DFT-HSE06 gives orthorhombic KCu2NbS4 (Ama2, no. 40) a volume of 24.5 Å³ per atom. r2SCAN+rVV10 gives monoclinic K2C2O4·H2O (C2/c, no. 15) a volume of 12.2 Å³ per atom.